Calculated properties

Task: estimate the r²SCAN result for trigonal BiNiIO6 (space group P-31c, No. 163).
Answer: volume 12.9 Å³/atom

Q: What does r²SCAN give for orthorhombic InNbB2O6 (space group Pmn21, No. 31)?
A: The volume is 14.1 Å³/atom.

Task: estimate the r²SCAN result for Ce2NiPuS5 (space group Cmc21).
Answer: volume 21.5 Å³/atom

Q: What does r²SCAN give for tetragonal Hf2TiZn5 (space group I4/mmm, No. 139)?
A: The volume is 16.0 Å³/atom.

Task: estimate the r²SCAN result for tetragonal YFeNiSi2 (space group I-4m2, No. 119).
Answer: volume 15.1 Å³/atom

Task: estimate the r²SCAN result for orthorhombic BaRh2Sn3 (space group Cmcm, No. 63).
Answer: volume 23.5 Å³/atom

Q: What does r²SCAN+rVV10 give for orthorhombic Ba2CuUS5 (space group Cmc21, No. 36)?
A: The volume is 25.4 Å³/atom.

Task: estimate the r²SCAN+U result for monoclinic Cu2UO2(AsO4)2 (space group C2/m, No. 12).
Answer: volume 14.1 Å³/atom

Q: What does r²SCAN give for K3TaO4 (space group Fmm2)?
A: The volume is 18.7 Å³/atom.

Task: estimate the r²SCAN result for monoclinic Ca3Zn3Si (space group C2/m, No. 12).
Answer: volume 23.2 Å³/atom

Task: estimate the r²SCAN+rVV10 result for trigonal Cs2NaRhBr6 (space group P-3m1, No. 164).
Answer: volume 32.1 Å³/atom

Task: estimate the r²SCAN result for tetragonal Pt2MnAl (space group I4/mmm, No. 139).
Answer: volume 14.7 Å³/atom